According to PBE, HfSiZrTiO8 (Pmm2, #25) (remark: doubtful: the cell and its end members may not have kept one structure) has an excess enthalpy over a mechanical mixture of Pmm2 Hf2ZrTiO8 and Pmm2 Si2ZrTiO8 of 48.73 meV/atom.